Relaxed structures from a DFT study of these cases:
- an O vacancy with added F near the interface of HfO2/SiO2 on Si(001) (model 2)
- an O vacancy near the interface of HfO2/SiO2 on Si(001) (model 2)

They can include metastable forms and reference structures, such as a clean host or a free molecule. Learned potentials proposed many of the starting structures, and made any amorphous part.

A periodic cell (FH4Hf33O129Si122, net moment 1 μB), relaxed in HSE06:
289
Lattice="10.8885 0 0 0 10.8885 0 -0.2638 -0.329 39.0348" pbc="T T T"
O 7.954 7.976 0.209
O 2.731 8.069 0.281
O 2.668 2.573 0.371
Si 1.645 6.894 0.613
Si 9.018 9.169 0.566
Si 1.577 1.422 0.742
Si 7.356 1.625 0.654
Si 8.968 3.433 0.741
Si 6.837 6.877 0.682
Si 3.84 9.187 0.749
Si 3.746 3.709 0.81
Si 10.77 8.02 1.745
Si 5.463 2.519 1.861
Si 8.022 5.236 1.917
Si 10.77 2.525 1.965
Si 2.669 10.725 2.046
Si 8.09 10.751 2.047
Si 2.616 5.308 2.076
Si 5.365 8.028 2.083
Si 9.458 6.634 3.203
Si 4.091 1.202 3.313
Si 1.204 3.937 3.345
Si 6.69 3.913 3.325
Si 1.213 9.335 3.264
Si 9.517 1.14 3.39
Si 4.021 6.625 3.405
Si 6.696 9.429 3.4
Si 2.661 2.571 4.631
Si 8.11 7.998 4.626
Si 8.092 2.545 4.653
Si 5.36 5.246 4.728
Si 10.758 5.309 4.676
Si 2.599 8.005 4.657
Si 10.838 10.671 4.727
Si 5.345 10.751 4.759
Si 1.324 1.188 6.011
Si 9.423 3.918 6.024
Si 1.261 6.644 6.029
Si 6.745 6.639 6.012
Si 3.958 9.357 6.04
Si 6.737 1.219 6.06
Si 3.983 3.907 6.066
Si 9.443 9.332 6.054
Si 10.822 2.551 7.345
Si 5.372 2.565 7.416
Si 2.621 5.29 7.394
Si 8.075 5.275 7.384
Si 5.35 7.987 7.359
Si 10.807 7.983 7.409
Si 2.634 10.722 7.408
Si 8.08 10.718 7.394
Si 4.009 1.185 8.744
Si 9.457 1.206 8.723
Si 1.265 3.914 8.732
Si 9.437 6.616 8.743
Si 6.708 9.338 8.727
Si 6.73 3.939 8.774
Si 3.993 6.65 8.755
Si 1.272 9.356 8.763
Si 2.643 2.561 10.068
Si 8.137 2.589 10.107
Si 5.355 5.296 10.116
Si 10.782 5.257 10.098
Si 2.644 8.015 10.137
Si 8.068 7.968 10.083
Si 5.359 10.699 10.08
Si 10.763 10.698 10.085
Si 1.25 1.192 11.37
Si 6.762 1.173 11.368
Si 4.009 3.904 11.443
Si 1.234 6.625 11.44
Si 9.47 3.948 11.547
Si 6.726 6.64 11.49
Si 9.403 9.323 11.453
Si 4.022 9.38 11.503
Si 5.437 2.518 12.719
Si 2.593 -0.1 12.754
Si -0.005 2.528 12.814
Si 2.615 5.274 12.762
Si 10.752 7.965 12.825
Si 8.048 10.711 12.779
Si 8.058 5.302 12.914
Si 5.425 8.037 12.867
Si 9.454 1.161 14.088
Si 3.992 1.268 14.067
Si 3.999 6.628 14.086
Si 1.261 9.378 14.08
Si 1.394 3.844 14.2
Si 6.719 3.821 14.208
Si 9.344 6.731 14.32
Si 6.68 9.502 14.298
Si 4.957 4.894 15.3
Si 10.617 5.023 15.306
Si 7.762 2.051 15.403
Si 3.402 3.112 15.416
Si 2.815 8.195 15.358
Si 10.64 10.551 15.419
Si 4.905 10.566 15.514
Si 8.284 8.485 15.687
F 9.505 3.98 15.831
O 3.894 9.317 15.851
O 9.544 9.472 16.014
H 0.402 0.322 16.582
H 5.278 5.245 16.712
O 0.507 5.403 16.656
O 2.111 7.536 16.671
O 5.043 0.39 16.987
O 8.111 1.942 17.004
O 3.789 2.701 16.987
O 7.566 8.335 17.171
Si 1.218 6.518 17.525
Si 4.64 1.673 17.903
O 0.024 7.349 18.217
Si 7.606 1.458 18.471
O 2.144 5.649 18.534
O 7.572 10.708 18.517
O 6.076 2.052 18.599
Si 7.579 9.097 18.61
O 3.585 1.479 19.147
O 3.91 7.422 19.093
O 8.89 8.592 19.426
O 4.154 9.953 19.413
O 6.327 8.534 19.505
O 8.631 2.018 19.592
Si 10.344 7.895 19.612
Si 3.078 6.184 19.723
Si 4.756 8.542 19.888
Si 3.63 0.325 20.245
O 4.173 5.156 20.273
O 0.569 8.774 20.312
O 10.463 3.793 20.593
O 9.96 6.595 20.57
Si 9.646 2.389 20.834
O 6.777 5.796 20.786
O 2.022 6.569 20.92
O 2.223 -0.118 20.965
O 10.733 1.147 21.015
Si 5.416 5.107 21.304
O 4.25 8.369 21.437
O 4.582 0.678 21.486
O 5.576 3.561 21.694
Hf 8.258 6.71 21.703
Hf 1.955 8.508 21.737
Hf 0.242 5.24 21.838
O 6.984 10.472 21.761
Si 1.016 0.544 21.939
O 8.783 2.433 22.213
O 9.095 8.654 22.27
Si 5.677 0.214 22.537
O 6.816 7.949 22.651
Si 7.684 9.35 22.707
O 0.681 10.017 22.712
O 9.197 5.448 22.808
O 5.079 5.748 22.816
O 1.659 1.585 22.945
O 0.574 7.362 22.99
O -0.004 3.724 23.091
O 2.031 5.026 23.146
O 6.056 1.483 23.483
O 2.919 8.183 23.536
Hf 5.409 3.536 23.631
Hf 4.92 7.723 23.643
O 5.365 9.97 23.684
Hf 9.12 3.329 23.944
Hf 1.618 3.194 24.142
Hf 10.383 8.858 24.053
O 8.079 10.022 24.124
O 3.684 2.818 24.333
O 7.201 3.982 24.29
Hf 1.962 6.563 24.486
O 8.961 7.719 24.992
O -0.127 2.415 25.226
O 3.82 6.553 25.196
Hf 6.684 0.395 25.25
O 8.27 1.86 25.286
O 6.146 7.516 25.297
O 0.655 5.228 25.38
O 0.061 10.247 25.446
O 0.66 7.827 25.626
O 5.224 4.375 25.873
O 9.098 4.485 25.926
Hf 9.978 6.341 26.144
O 5.831 1.965 26.155
O 2.047 3.335 26.16
Hf 9.811 0.834 26.31
Hf 3.928 2.749 26.433
Hf 7.176 3.602 26.411
Hf 7.518 8.561 26.441
O 5.713 10.042 26.46
O 8.217 10.491 26.568
Hf 5.175 6.296 26.777
Hf 0.226 3.708 27.041
O 3.098 8.796 27.244
Hf 1.201 9.423 27.184
O 3.349 0.98 27.281
O 6.844 5.23 27.547
O 8.977 7.561 27.492
O 9.741 2.324 27.701
O 6.291 7.772 27.843
O 0.074 0.061 27.902
O 10.697 5.539 27.884
Hf 4.493 10.129 28.148
O 7.24 2.798 28.319
O 3.876 3.506 28.339
O 3.835 6.208 28.271
O 0.75 7.997 28.488
O 1.117 2.724 28.55
O 6.467 10.123 29.09
Hf 2.902 1.898 29.191
O 2.321 10.03 29.219
Hf 9.926 7.113 29.314
Hf 2.724 7.725 29.293
O 4.613 0.841 29.448
Hf 10.519 1.378 29.467
Hf 7.17 4.492 29.537
Hf 6.611 1.273 29.589
O 4.468 8.615 29.649
O 8.62 0.766 29.669
O 8.873 5.441 29.776
Hf 6.416 8.136 29.876
Hf 4.136 4.79 30.027
O 5.939 6.035 30.003
O 8.553 8.426 30.089
O 5.655 3.203 30.276
O 1.513 1.25 30.507
O 2.722 6.049 30.545
O 2.903 3.28 30.826
O 10.507 10.485 30.823
O -0.161 6.426 31.021
O 10.5 2.841 31.057
O 1.812 8.227 31.113
Hf 1.637 10.195 31.209
Hf 8.528 10.311 31.267
O 7.851 3.793 31.378
O 7.005 1.105 31.525
Hf 9.7 4.707 31.592
O 6.784 9.176 31.687
Hf 1.387 2.726 32.039
O 3.378 10.386 32.092
O 4.957 4.759 32.151
Hf 6.141 2.876 32.329
Hf 1.55 6.526 32.275
O 0.8 4.579 32.501
O 5.356 7.442 32.648
O 1.145 0.754 32.932
O 4.675 1.632 32.884
Si 6.182 8.748 33.145
Si 4.742 6.015 33.187
O 8.858 10.341 33.239
Si 4.196 0.158 33.3
O 9.01 5.363 33.304
O 3.175 6.226 33.388
O 0.575 7.591 33.62
O 5.327 9.972 33.76
O 6.562 3.325 34.194
O 7.399 8.437 34.175
Si 1.683 0.935 34.449
O 1.595 2.628 34.407
O 5.616 5.763 34.509
O 3.17 0.366 34.581
Si 8.548 9.535 34.609
Si 9.244 5.141 34.873
O 10.195 3.816 35.032
Si 0.03 7.64 35.119
Si 6.399 4.541 35.218
O 9.909 8.903 35.238
O 10.026 6.364 35.546
Si 0.805 3.569 35.554
O 0.767 0.403 35.653
O 7.878 4.969 35.706
O 1.63 4.906 35.789
O 7.904 10.397 35.838
O 1.323 7.544 36.131
O 5.486 4.256 36.518
Si 1.929 6.173 36.77
O 0.737 2.661 36.886
Si 0.24 1.122 37.016
O 3.545 6.181 36.954
O 9.531 1.07 37.115
Si 8.351 -0.026 37.313
Si 4.685 5.185 37.562
O 7.127 0.677 38.135
O 1.148 5.887 38.176
O 8.985 9.639 38.19
O 0.865 0.451 38.336
H 9.075 3.488 38.39
O 5.758 6.057 38.397
O 3.941 4.115 38.49
H 4.2 9.448 38.572

A periodic cell (FH4Hf33O129Si122, net moment 1 μB), relaxed in HSE06:
289
Lattice="10.8885 0 0 0 10.8885 0 -0.2638 -0.329 39.0348" pbc="T T T"
O 7.954 7.963 0.221
O 2.728 8.055 0.294
O 2.672 2.561 0.38
Si 1.642 6.879 0.622
Si 9.019 9.156 0.577
Si 1.581 1.408 0.742
Si 7.357 1.609 0.663
Si 6.837 6.862 0.692
Si 8.967 3.417 0.751
Si 3.752 3.696 0.817
Si 3.839 9.171 0.76
Si 10.768 8.003 1.759
Si 5.464 2.501 1.874
Si 8.02 5.219 1.927
Si 10.771 2.507 1.97
Si 2.614 5.292 2.083
Si 5.363 8.011 2.094
Si 2.666 10.709 2.053
Si 8.088 10.735 2.06
Si 9.455 6.614 3.218
Si 4.088 1.181 3.325
Si 6.692 3.895 3.338
Si 1.213 9.319 3.276
Si 9.518 1.125 3.399
Si 1.202 3.917 3.354
Si 4.018 6.608 3.415
Si 6.691 9.41 3.413
Si 2.657 2.549 4.643
Si 8.104 7.977 4.639
Si 8.096 2.529 4.669
Si 5.356 5.227 4.738
Si 10.753 5.284 4.691
Si 2.597 7.986 4.67
Si 10.835 10.653 4.738
Si 5.338 10.727 4.776
Si 1.32 1.166 6.027
Si 1.257 6.622 6.039
Si 6.737 6.617 6.027
Si 6.736 1.199 6.066
Si 3.979 3.886 6.073
Si 9.422 3.898 6.055
Si 3.951 9.333 6.064
Si 9.438 9.313 6.062
Si 5.371 2.544 7.421
Si 10.825 2.524 7.376
Si 2.615 5.265 7.403
Si 8.063 5.258 7.41
Si 5.342 7.957 7.385
Si 10.799 7.962 7.416
Si 2.622 10.7 7.431
Si 8.074 10.697 7.402
Si 4.01 1.167 8.75
Si 9.449 1.172 8.744
Si 6.704 9.32 8.739
Si 1.275 3.893 8.758
Si 6.716 3.912 8.796
Si 3.981 6.61 8.778
Si 9.43 6.607 8.759
Si 1.253 9.329 8.783
Si 2.669 2.542 10.096
Si 8.131 2.562 10.121
Si 10.773 5.238 10.102
Si 2.622 7.978 10.148
Si 8.066 7.967 10.106
Si 5.351 10.679 10.087
Si 10.739 10.659 10.123
Si 5.331 5.25 10.155
Si 6.757 1.144 11.382
Si 1.255 1.165 11.358
Si 4.015 3.857 11.536
Si 9.463 3.928 11.548
Si 1.212 6.595 11.461
Si 6.717 6.621 11.477
Si 9.383 9.3 11.533
Si 4.004 9.354 11.489
Si 2.573 10.747 12.745
Si 5.478 2.447 12.81
Si 0.008 2.511 12.801
Si 2.556 5.229 12.807
Si 5.402 8.01 12.838
Si 8.042 5.289 12.898
Si 10.724 7.898 12.885
Si 8.005 10.721 12.853
Si 3.976 6.609 14.047
Si 3.964 1.191 14.089
Si 9.474 1.187 14.078
Si 1.228 9.362 14.083
Si 1.322 3.811 14.279
Si 6.784 3.817 14.253
Si 6.633 9.427 14.312
Si 9.342 6.604 14.386
Si 4.939 4.88 15.261
Si 2.747 8.108 15.34
Si 3.393 3.079 15.389
Si 10.601 10.551 15.433
Si 10.389 4.728 15.461
Si 4.828 10.451 15.549
Si 8.271 8.41 15.67
O 3.805 9.22 15.934
Si 8.383 3.419 16.04
O 9.509 9.439 15.953
O 1.958 7.259 16.485
H 0.359 0.265 16.629
H 5.193 5.233 16.684
O 3.852 2.671 16.939
O 0.231 5.177 16.858
O 5.058 0.326 16.978
O 8.346 2.044 16.959
F 7.862 4.534 17.096
O 7.567 8.31 17.161
Si 1.095 6.356 17.498
Si 4.717 1.657 17.853
O 0.025 7.346 18.191
O 7.681 -0.15 18.386
Si 7.73 1.494 18.378
O 6.186 2.061 18.446
O 2.122 5.594 18.501
Si 7.6 9.129 18.565
O 3.917 7.399 19.01
O 3.693 1.506 19.126
O 4.069 9.934 19.342
O 6.31 8.63 19.447
O 8.887 8.602 19.414
O 8.678 2.017 19.58
Si 10.35 7.904 19.583
Si 3.073 6.172 19.66
Si 4.733 8.546 19.808
Si 3.649 0.328 20.2
O 4.174 5.161 20.237
O 0.575 8.789 20.277
O 9.974 6.608 20.548
O 10.491 3.802 20.576
Si 9.675 2.4 20.826
O 6.777 5.813 20.755
O 2.239 -0.077 20.931
O 2.025 6.574 20.861
O -0.133 1.159 21.018
Si 5.417 5.115 21.268
O 4.626 0.641 21.428
O 4.237 8.364 21.36
O 5.585 3.568 21.661
Hf 8.268 6.714 21.668
Hf 1.978 8.507 21.686
Hf 0.259 5.254 21.816
O 7.026 10.484 21.77
Si 1.045 0.555 21.93
O 8.798 2.448 22.196
O 9.11 8.664 22.278
Si 5.69 0.201 22.516
O 6.824 7.945 22.613
Si 7.691 9.341 22.711
O 0.719 10.017 22.687
O 9.202 5.453 22.777
O 5.084 5.749 22.786
O 1.681 1.589 22.948
O 0.596 7.357 22.956
O 0.011 3.739 23.075
O 2.051 5.033 23.116
O 6.04 1.475 23.47
O 2.936 8.176 23.487
Hf 5.42 3.553 23.599
Hf 4.936 7.73 23.616
O 5.346 9.946 23.637
Hf 9.134 3.345 23.926
Hf 10.425 8.85 24.024
Hf 1.631 3.208 24.128
O 8.03 9.981 24.158
O 3.699 2.848 24.32
O 7.21 3.988 24.268
Hf 1.988 6.567 24.456
O 8.996 7.717 24.96
Hf 6.689 0.42 25.245
O -0.116 2.428 25.21
O 3.839 6.574 25.177
O 8.283 1.87 25.264
O 6.166 7.529 25.266
O 0.678 5.235 25.356
O 0.062 10.25 25.425
O 0.692 7.834 25.597
O 5.242 4.401 25.859
O 9.112 4.501 25.904
O 2.058 3.343 26.147
Hf 10.005 6.35 26.124
O 5.844 1.99 26.151
Hf 9.823 0.846 26.294
Hf 3.945 2.78 26.42
Hf 7.189 3.624 26.395
Hf 7.553 8.582 26.389
O 5.714 10.065 26.438
O 8.224 10.518 26.569
Hf 5.198 6.323 26.759
Hf 0.24 3.716 27.026
O 3.111 8.825 27.222
Hf 1.212 9.433 27.164
O 3.369 1.01 27.272
O 6.864 5.251 27.53
O 9.008 7.587 27.46
O 9.755 2.334 27.685
O 6.329 7.798 27.807
O 0.092 0.075 27.883
O -0.176 5.548 27.866
Hf 4.502 10.158 28.13
O 7.256 2.819 28.303
O 3.889 3.538 28.325
O 3.857 6.238 28.254
O 1.129 2.74 28.539
O 0.769 8.006 28.469
O 6.479 10.151 29.07
Hf 2.921 1.929 29.181
O 2.335 10.039 29.208
Hf 9.941 7.129 29.293
Hf 2.742 7.749 29.28
O 4.626 0.864 29.441
Hf 10.536 1.391 29.453
Hf 7.185 4.512 29.521
Hf 6.626 1.294 29.576
O 4.491 8.635 29.623
O 8.635 0.786 29.663
O 8.889 5.459 29.759
Hf 6.442 8.164 29.838
Hf 4.155 4.819 30.015
O 5.957 6.061 29.983
O 8.575 8.45 30.064
O 5.668 3.225 30.261
O 1.533 1.268 30.493
O 2.738 6.072 30.53
O 2.916 3.307 30.814
O 10.522 10.504 30.814
O 10.516 2.856 31.043
O -0.149 6.444 31.005
O 1.824 8.244 31.102
Hf 1.654 10.213 31.196
Hf 8.543 10.331 31.26
O 7.865 3.809 31.361
O 7.016 1.121 31.515
Hf 9.714 4.722 31.578
O 6.804 9.179 31.669
Hf 1.403 2.743 32.026
O 4.976 4.783 32.137
O 3.395 10.398 32.08
Hf 6.152 2.896 32.315
Hf 1.56 6.543 32.262
O 0.811 4.594 32.488
O 5.354 7.464 32.653
O 1.162 0.769 32.92
O 4.68 1.655 32.863
Si 6.195 8.765 33.129
Si 4.75 6.032 33.18
O 8.868 10.354 33.236
Si 4.213 0.179 33.284
O 9.022 5.367 33.294
O 3.181 6.23 33.377
O 0.591 7.596 33.618
O 5.353 10.001 33.739
O 6.566 3.338 34.183
O 7.409 8.447 34.162
Si 1.697 0.947 34.439
O 1.602 2.638 34.404
O 5.617 5.774 34.507
O 3.188 0.382 34.568
Si 8.559 9.541 34.603
Si 9.249 5.146 34.864
O 10.199 3.819 35.028
Si 0.04 7.644 35.115
Si 6.401 4.55 35.212
O 9.921 8.908 35.23
O 10.032 6.368 35.538
O 0.784 0.407 35.644
Si 0.807 3.571 35.552
O 7.882 4.978 35.695
O 1.632 4.906 35.793
O 7.914 10.39 35.842
O 1.328 7.542 36.136
O 5.49 4.259 36.513
Si 1.928 6.17 36.777
O 0.738 2.659 36.883
Si 0.252 1.117 37.01
O 3.544 6.172 36.971
O 9.544 1.054 37.118
Si 8.361 -0.038 37.319
Si 4.688 5.175 37.567
O 7.138 0.665 38.143
O 1.143 5.881 38.181
O 8.988 9.625 38.201
O 0.881 0.445 38.33
H 9.072 3.472 38.399
O 5.761 6.046 38.406
O 3.956 4.096 38.496
H 4.2 9.431 38.583

A periodic cell (FH4Hf33O129Si122, charge -1), relaxed in HSE06:
289
Lattice="10.8885 0 0 0 10.8885 0 -0.2638 -0.329 39.0348" pbc="T T T"
O 7.96 7.984 0.217
O 2.739 8.072 0.289
O 2.68 2.581 0.376
Si 1.65 6.9 0.632
Si 9.027 9.175 0.584
Si 7.366 1.629 0.671
Si 6.846 6.883 0.698
Si 1.59 1.429 0.753
Si 8.977 3.437 0.759
Si 3.759 3.715 0.825
Si 3.846 9.189 0.767
Si 10.777 8.024 1.767
Si 5.472 2.521 1.881
Si 8.029 5.24 1.932
Si 10.781 2.527 1.98
Si 2.624 5.312 2.091
Si 5.372 8.03 2.1
Si 2.675 10.729 2.06
Si 8.098 10.756 2.066
Si 9.464 6.634 3.225
Si 4.098 1.201 3.333
Si 6.701 3.917 3.345
Si 1.222 9.34 3.285
Si 9.527 1.145 3.41
Si 1.212 3.938 3.364
Si 4.028 6.628 3.424
Si 6.701 9.43 3.42
Si 8.114 7.998 4.648
Si 2.668 2.57 4.652
Si 8.105 2.553 4.678
Si 5.367 5.247 4.748
Si 10.763 5.306 4.699
Si 2.607 8.007 4.679
Si 10.846 10.673 4.749
Si 5.349 10.748 4.783
Si 1.332 1.187 6.039
Si 1.267 6.643 6.048
Si 6.75 6.638 6.037
Si 6.746 1.22 6.074
Si 3.991 3.905 6.083
Si 9.432 3.923 6.064
Si 9.449 9.333 6.073
Si 3.962 9.355 6.073
Si 10.834 2.545 7.382
Si 5.383 2.564 7.433
Si 2.624 5.285 7.41
Si 8.078 5.285 7.425
Si 5.356 7.981 7.393
Si 10.811 7.983 7.428
Si 2.637 10.721 7.444
Si 8.086 10.721 7.411
Si 6.718 9.344 8.749
Si 4.025 1.188 8.767
Si 9.461 1.195 8.756
Si 1.282 3.912 8.765
Si 6.734 3.931 8.804
Si 3.992 6.632 8.78
Si 9.442 6.636 8.781
Si 1.264 9.351 8.794
Si 2.671 2.558 10.103
Si 8.145 2.582 10.138
Si 10.782 5.252 10.116
Si 8.084 8.01 10.127
Si 5.375 10.704 10.107
Si 10.752 10.682 10.135
Si 5.346 5.274 10.151
Si 2.637 7.998 10.154
Si 1.257 1.191 11.378
Si 6.785 1.161 11.413
Si 4.027 3.878 11.522
Si 1.225 6.614 11.464
Si 6.733 6.645 11.473
Si 4.019 9.374 11.498
Si 9.485 3.936 11.571
Si 9.387 9.354 11.566
Si 0.006 2.497 12.84
Si 5.489 2.487 12.801
Si 2.582 5.248 12.797
Si 5.422 8.03 12.842
Si 2.58 10.759 12.752
Si 8.071 -0.082 12.925
Si 8.04 5.302 12.893
Si 10.729 7.918 12.877
Si 3.997 6.62 14.046
Si 3.981 1.212 14.08
Si 1.225 9.375 14.087
Si 9.422 1.356 14.265
Si 1.345 3.846 14.264
Si 6.797 3.827 14.258
Si 6.659 9.453 14.307
Si 9.356 6.608 14.367
Si 4.967 4.896 15.258
Si 2.747 8.11 15.315
Si 3.41 3.101 15.382
Si 10.361 4.696 15.419
Si 10.605 10.582 15.415
Si 4.834 10.452 15.528
Si 8.294 8.416 15.656
Si 8.492 3.088 15.833
O 3.805 9.223 15.919
O 9.519 9.453 15.952
O 1.969 7.237 16.465
H 0.409 0.216 16.63
H 5.211 5.256 16.682
O 0.178 5.175 16.835
O 8.324 1.809 16.948
O 3.87 2.68 16.94
O 5.058 0.314 16.97
F 8.003 4.216 16.975
O 7.601 8.279 17.164
Si 1.074 6.336 17.445
Si 4.72 1.645 17.838
O 0.03 7.355 18.159
Si 7.712 1.416 18.384
O 6.176 2.009 18.485
O 2.075 5.557 18.476
O 7.642 10.657 18.509
Si 7.58 9.052 18.583
O 3.865 7.363 18.987
O 3.672 1.471 19.103
O 4.087 9.896 19.34
O 6.287 8.517 19.449
O 8.832 8.468 19.483
O 8.663 1.965 19.589
Si 3.038 6.12 19.623
Si 10.351 7.856 19.559
Si 4.709 8.486 19.785
Si 3.657 0.3 20.176
O 4.15 5.119 20.208
O 0.548 8.758 20.282
O 10.01 6.547 20.518
O 10.504 3.727 20.595
O 6.755 5.761 20.727
Si 9.667 2.33 20.815
O 2.004 6.518 20.846
O 2.251 -0.122 20.922
O -0.141 1.087 21.008
Si 5.395 5.064 21.235
O 4.204 8.293 21.336
O 4.631 0.629 21.407
O 5.565 3.519 21.646
Hf 8.252 6.713 21.566
Hf 1.984 8.456 21.649
Hf 0.241 5.215 21.784
O 7.012 10.461 21.839
Si 1.051 0.507 21.911
O 8.816 2.382 22.209
O 9.09 8.671 22.336
Si 5.637 0.152 22.535
O 6.799 7.889 22.573
O 9.148 5.439 22.694
O 0.743 9.972 22.684
O 5.058 5.689 22.763
Si 7.641 9.286 22.757
O 1.658 1.564 22.928
O 0.585 7.297 22.945
O -0.019 3.765 23.117
O 2.057 4.979 23.116
O 5.969 1.417 23.519
O 2.903 8.119 23.463
Hf 5.385 3.562 23.58
Hf 4.909 7.708 23.585
O 5.214 9.858 23.572
Hf 9.103 3.32 23.912
Hf 10.464 8.793 23.993
Hf 1.609 3.169 24.121
O 3.688 2.835 24.33
O 7.18 3.952 24.262
O 7.843 9.863 24.256
Hf 1.985 6.514 24.441
O 9.012 7.689 24.941
O -0.134 2.401 25.207
O 3.827 6.56 25.177
O 6.15 7.517 25.24
Hf 6.666 0.448 25.294
O 8.268 1.859 25.275
O 0.673 5.216 25.375
O 0.027 10.218 25.41
O 0.706 7.808 25.593
O 5.232 4.412 25.858
O 9.095 4.495 25.895
O 2.037 3.316 26.143
Hf 10.001 6.336 26.122
O 5.834 2.004 26.226
Hf 9.818 0.83 26.297
Hf 7.568 8.588 26.317
Hf 3.933 2.801 26.424
Hf 7.175 3.638 26.397
O 5.672 10.082 26.438
O 8.211 10.526 26.597
Hf 5.196 6.343 26.75
Hf 0.228 3.705 27.023
Hf 1.19 9.407 27.132
O 3.093 8.855 27.216
O 3.36 1.037 27.294
O 9.02 7.605 27.438
O 6.854 5.265 27.529
O 9.756 2.319 27.686
O 6.35 7.819 27.773
O 0.102 0.064 27.874
O 10.692 5.536 27.872
Hf 4.483 10.19 28.136
O 7.278 2.846 28.314
O 3.874 3.575 28.326
O 3.856 6.27 28.253
O 1.123 2.751 28.546
O 0.772 8.002 28.466
O 6.472 10.183 29.063
Hf 2.925 1.964 29.194
O 2.347 10.038 29.237
Hf 9.939 7.14 29.281
Hf 2.741 7.779 29.287
O 4.623 0.892 29.455
Hf 10.545 1.39 29.452
Hf 7.18 4.534 29.521
Hf 6.628 1.315 29.573
O 4.503 8.651 29.609
O 8.639 0.799 29.669
O 8.877 5.486 29.767
Hf 6.458 8.193 29.794
Hf 4.155 4.854 30.01
O 5.956 6.09 29.975
O 8.587 8.476 30.048
O 5.662 3.251 30.256
O 1.541 1.283 30.499
O 2.739 6.098 30.534
O 2.911 3.34 30.821
O 10.527 10.52 30.818
O 10.516 2.866 31.041
O -0.144 6.453 30.994
O 1.82 8.259 31.115
Hf 1.661 10.227 31.207
Hf 8.545 10.345 31.261
O 7.863 3.824 31.36
O 7.01 1.141 31.513
Hf 9.714 4.736 31.573
O 6.812 9.179 31.657
Hf 1.401 2.759 32.029
O 4.982 4.812 32.134
O 3.402 10.407 32.089
Hf 6.148 2.921 32.31
Hf 1.556 6.554 32.264
O 0.803 4.608 32.49
O 5.334 7.495 32.674
O 1.171 0.786 32.928
O 4.67 1.683 32.852
Si 6.2 8.786 33.122
Si 4.746 6.053 33.186
O 8.866 10.374 33.236
Si 4.221 0.203 33.282
O 9.024 5.38 33.29
O 3.174 6.233 33.379
O 0.588 7.609 33.618
O 5.377 10.039 33.728
O 6.558 3.353 34.181
O 7.412 8.465 34.157
Si 1.709 0.968 34.446
O 1.608 2.659 34.406
O 5.618 5.79 34.507
O 3.202 0.406 34.57
Si 8.559 9.56 34.605
Si 9.251 5.16 34.861
O 10.203 3.837 35.025
Si 0.041 7.659 35.117
Si 6.399 4.564 35.214
O 9.924 8.927 35.226
O 10.027 6.386 35.535
Si 0.81 3.591 35.556
O 0.801 0.425 35.651
O 7.883 4.988 35.689
O 1.631 4.928 35.796
O 7.915 10.404 35.845
O 1.328 7.558 36.135
O 5.491 4.277 36.514
Si 1.932 6.189 36.785
O 0.74 2.678 36.883
Si 0.259 1.133 37.018
O 3.55 6.189 36.967
O 9.551 1.066 37.106
Si 8.367 -0.022 37.325
Si 4.693 5.195 37.575
O 7.147 0.687 38.144
O 1.147 5.902 38.185
O 8.996 9.641 38.201
O 0.886 0.465 38.337
H 9.081 3.486 38.404
O 5.77 6.066 38.404
O 3.957 4.117 38.498
H 4.206 9.449 38.588
